Simulation summary

Ti₂MnRu (space group #225) by DFT-LDA → net magnetic moment 0.0 μB/atom